| Formula | Space group | System | Method | Remark | Result |
|---|---|---|---|---|---|
| Pd2PtAl | P4/mmm, #123 | - | PBEsol | - | polycrystalline shear wave velocity 2.415 km s⁻¹; θD^el 332.6 K |
| PdTeSe | P21/m | neutral Se vacancy, 48-atom cell, from the pure elements | PBEsol | - | defect formation energy 1.19 eV |
| AuAg8 | I4/mmm, #139 | - | r²SCAN+SOC | doubtful: it includes the strain energy of another functional's geometry | formation enthalpy -0.03 eV/atom |
| Y2HfRh2(100) surface | P4/mbm, #127 | 6.9 Å slab | r2SCAN | - | specific surface energy 1.85 J/m2 |